DFT results

formula & symmetry & method & remark & result \\
\hline
Ba2H2BrCl3 & No. 6 & r2SCAN & doubtful & electron effective mass 0.62 m0 \\
NpOSe & No. 129 & PBEsol+SOC & doubtful & calculated band gap 0.00 eV \\